DFT results

Cu₄Ni₂Sn₃Sb₃ (space group R32, No. 155), (112̄0) in-plane biaxial strain of +1%
functional: DFT-r2SCAN
c-axis length: 15.26 Å
ρ: 8.229 g cm⁻³
mean nearest-neighbour distance: 2.572 Å
min. Sn–1NN distance: 2.654 Å
first-shell Sn bond distance (max.): 2.726 Å
strain perpendicular to the (112̄0) plane: -0.969 %

TiNbVBi (space group I4/mmm, No. 139), (100) in-plane biaxial strain of -0.5%
functional: DFT-r2SCAN
c-axis length: 11.91 Å
ρ: 9.211 g cm⁻³
mean nearest-neighbour distance: 2.784 Å
min. Bi–1NN distance: 2.937 Å
first-shell Bi bond distance (max.): 2.978 Å
strain perpendicular to the (100) plane: 0.398 %

dimanganese boride (Mn₂B) (space group I4/mcm, No. 140), (100) in-plane biaxial strain of -1%
functional: DFT-r2SCAN
c-axis length: 4.030 Å
ρ: 7.903 g cm⁻³
mean nearest-neighbour distance: 2.095 Å
min. B–1NN distance: 2.015 Å
first-shell B bond distance (max.): 2.149 Å
strain perpendicular to the (100) plane: 0.833 %
experimental value: unstrained Mn2B (CuAl2 type, I4/mcm): density 7.19 g/cm³ (X-ray density, X-ray diffraction); unstrained Mn2B (tetragonal, I4/mcm): a = 5.149, c = 4.209 Å

ordered Ba₀.₅Sr₀.₅Te (space group R3̄m, No. 166), +1.5% [112̄0] uniaxial strain
functional: DFT-r2SCAN
c-axis length: 23.74 Å
ρ: 4.856 g cm⁻³
mean nearest-neighbour distance: 3.409 Å
min. Ba–1NN distance: 3.500 Å
first-shell Ba bond distance (max.): 3.514 Å
mean transverse normal strain: -0.425 %

ordered Ge₀.₇₅Sn₀.₂₅C (space group P6̄m2, No. 187)
functional: r²SCAN+rVV10
remark: doubtful: two programs disagree under rev-vdW-DF2
c-axis length: 13.89 Å

MgSc₃Co₂ (space group P4/mmm, No. 123)
functional: DFT-r2SCAN
remark: doubtful: two programs disagree under PBEsol
c-axis length: 10.93 Å

Ga₃N₂As (space group P3m1, No. 156), (101̄0) in-plane biaxial strain of -1%
functional: DFT-r2SCAN
c-axis length: 16.99 Å
ρ: 5.968 g cm⁻³
mean nearest-neighbour distance: 2.038 Å
min. As–1NN distance: 2.286 Å
first-shell As bond distance (max.): 2.441 Å
strain perpendicular to the (101̄0) plane: 0.708 %

Cd₃SnSe₄ (space group I4̄2m, No. 121), -2% [100] uniaxial strain
functional: DFT-HSE06
c-axis length: 12.66 Å
ρ: 5.148 g cm⁻³
mean nearest-neighbour distance: 2.697 Å
min. Sn–1NN distance: 2.890 Å
first-shell Sn bond distance (max.): 2.890 Å
mean transverse normal strain: 0.864 %

NiPdZn₂As₂ (space group P4̄m2, No. 115), -1.5% [100] uniaxial strain
functional: DFT-r2SCAN
c-axis length: 6.065 Å
ρ: 7.695 g cm⁻³
mean nearest-neighbour distance: 2.446 Å
min. Ni–1NN distance: 2.404 Å
first-shell Ni bond distance (max.): 2.444 Å

V₂Sn (space group I4/mmm, No. 139), (100) in-plane biaxial strain of -1%
functional: DFT-r2SCAN
c-axis length: 8.790 Å
ρ: 7.870 g cm⁻³
mean nearest-neighbour distance: 2.637 Å
min. Sn–1NN distance: 2.770 Å
first-shell Sn bond distance (max.): 2.817 Å
strain perpendicular to the (100) plane: 1.050 %

AlB2-type zirconium diboride (space group P6/mmm, No. 191), (101̄0) in-plane biaxial strain of +1%
functional: DFT-r2SCAN
c-axis length: 3.588 Å
ρ: 5.971 g cm⁻³
mean nearest-neighbour distance: 2.066 Å
min. Zr–1NN distance: 2.559 Å
first-shell Zr bond distance (max.): 2.570 Å
strain perpendicular to the (101̄0) plane: -0.283 %
experimental value: unstrained ZrB2 (C32, P6/mmm): a = 3.169, c = 3.532 Å; unstrained ZrB2 (P6/mmm): density 6.085 g/cm³

wurtzite cadmium oxide (space group P6₃mc, No. 186), (101̄0) in-plane biaxial strain of +1.5%
functional: DFT-r2SCAN
c-axis length: 5.710 Å
ρ: 6.512 g cm⁻³
mean nearest-neighbour distance: 2.194 Å
min. O–1NN distance: 2.194 Å
first-shell O bond distance (max.): 2.220 Å
strain perpendicular to the (101̄0) plane: -2.192 %
experimental value: unstrained CdO (cubic, Fm-3m): density 8150 kg/m³, or 8.15 g/cm³ (298 K)

LiAgGa₂Te₄ (space group I4̄, No. 82), +2.4% [110] uniaxial strain
functional: DFT-HSE06
c-axis length: 11.82 Å
ρ: 5.176 g cm⁻³
mean nearest-neighbour distance: 2.673 Å
min. Li–1NN distance: 2.762 Å
first-shell Li bond distance (max.): 2.784 Å
mean transverse normal strain: -0.724 %

BSi2P (space group I-42d), +1.2% uniaxial strain along [100]
functional: DFT-r2SCAN
c-axis length: 9.830 Å
ρ: 2.663 g cm⁻³
mean nearest-neighbour distance: 2.088 Å
min. Si–1NN distance: 2.018 Å
first-shell Si bond distance (max.): 2.019 Å
mean transverse normal strain: -0.270 %

PtNi (space group R3̄m, No. 166), (112̄0) in-plane biaxial strain of +1%
functional: DFT-r2SCAN
c-axis length: 12.84 Å
ρ: 15.55 g cm⁻³
mean nearest-neighbour distance: 2.645 Å
min. Ni–1NN distance: 2.645 Å
first-shell Ni bond distance (max.): 2.715 Å
strain perpendicular to the (112̄0) plane: -0.698 %

Ba₂OsBiO₆ (space group R3̄, No. 148), -0.75% [11̄00] uniaxial strain
functional: DFT-HSE06
remark: not the ground state
c-axis length: 14.72 Å
ρ: 8.362 g cm⁻³
mean nearest-neighbour distance: 2.157 Å
min. Ba–1NN distance: 2.752 Å
first-shell Ba bond distance (max.): 3.056 Å